## HfSiC₂ (P6₃mc)
DFT (PBEsol) results
directional harmonic mean hole mass ⟨1/mh*⟩⁻¹: 0.479 m₀

## CaMg2Sb2 (P-3m1), on the lattice of CaMg2Bi2
DFT (PBE) results
directional harmonic mean hole mass ⟨1/mh*⟩⁻¹: 0.207 m₀
arithmetic mean of the Voigt and Reuss shear moduli: 22.38 GPa
E_Hill: 54.04 GPa
elastic stiffness coefficient c11: 64.95 GPa
elastic stiffness coefficient c12: 18.97 GPa

## MgVAsO₆ (Cm), pressure: 4.5 GPa
r2SCAN meta-GGA results
remark: doubtful
directional harmonic mean hole mass ⟨1/mh*⟩⁻¹: 2.499 m₀

## CsKHCl (P4mm), -1.2% strain applied along the [001] axis
optB88-vdW results
directional harmonic mean hole mass ⟨1/mh*⟩⁻¹: 1.287 m₀
strain energy Es: 0.430 meV per atom
uniaxial stress (+ tensile, − compressive): -0.360 GPa